First-principles data

With rVV10, we obtain for Zr3SeS (space group Cmcm) a v_t (polycrystal) of 2.825 km s⁻¹ and a Debye temperature from elastic wave velocities of 335.5 K.
Calculations on rocksalt HfC (under biaxial strain of +3% in the (111) plane, other dimensions fixed) with HSE06 (remark: without LO-TO splitting) yield a highest-frequency Γ mode without LO–TO splitting of 371 cm^-1.
With optB88-vdW, we obtain for BaRh3B2 (space group No. 191) (under biaxial strain of +1% in the (0001) plane) an electronic DOS in a window of about ±0.2 eV centered on the Fermi energy of 0.303 states/eV per atom, a strain-induced change in total energy of 3.123 meV atom⁻¹ and a direction-averaged in-plane stress σ_ip (positive for tension) of 3.565 GPa.
Calculations on Sc2InGaO6 (space group No. 164) with SG4 yield an electron effective mass m* of 0.29 mₑ.